Simulation summary

| Crystal | Space group | System | Functional | r2SCAN electron-phonon coupling constant λ including any spin-orbit correction |
|---|---|---|---|---|
| CuS2 | Pa-3 | spin-orbit: if heavy | linear response in r²SCAN | 0.51 |
| Al₂B₃ | R-3m, no. 166 | spin-orbit: if heavy | linear response in r²SCAN | 0.55 |
| Ni₃PdCd₂Ga₂ | P4/mmm, no. 123 | spin-orbit: if heavy | linear response in r²SCAN | 0.29 |
| Sc₃AlO | Pm-3m, no. 221 | spin-orbit: if heavy | linear response in r²SCAN | 0.41 |